Computed values

Within r2SCAN+rVV10, the reaction Al-O + NH3 → Al-NH2 + H-O of one molecule with one Al-O bond in a-Al₃O₃N (at one 1.86 Å bond picked as typical, with the attacked Al bonded to 5 O and 1 N, and the leaving O to 3 Al at angles of 129° and 140° to the bond, with the molecule beside it, before it reacts) (remark: a learned potential made the glass; other bonds change too) is found to have an Al–O distance (attacked atom to leaving atom) of 1.90 Å, a distance of the molecule's nitrogen atom from the attacked aluminum atom of 1.97 Å, an internuclear distance r from the transferred H to the N of the attacking molecule of 1.02 Å and a distance d(O–H) between the leaving and transferred atoms of 2.68 Å.